According to LDA, C12H12S4 [P21/c] (at 3 GPa) has a directional harmonic mean hole mass ⟨1/m_h*⟩⁻¹ of 0.592 m_0.